Computed values

We ran Boltzmann equation in r²SCAN on orthorhombic ordered Ge0.9Si0.1 (Imm2, orthorhombic) (temperature: 300) and found that its average κL (r2SCAN, 300 K) is 41.9 W/(m·K), its smallest principal value of the lattice thermal conductivity tensor at 300 K from the Boltzmann transport equation with r²SCAN is 34.38 W/(m·K), its max-to-min anisotropy ratio of the phonon thermal conductivity at 300 K from r²SCAN BTE calculations is 1.44, its average phonon linewidth-to-frequency ratio at 300 K from the Boltzmann transport equation with r2SCAN is 0.39 % and its coherence fraction κC/(κP + κC) at 300 K from r2SCAN BTE calculations is 0.55 %.
When monoclinic Cs1 Cu1 P1 Se2 Te1 (P21/c, monoclinic) is calculated with DFT-r2SCAN, the enthalpy of formation is -0.6 eV per atom.